Simulation summary

Task: estimate the PBE+U result for CsVSi2O6 (Pmn21).
Answer: formation energy -2.71 eV/atom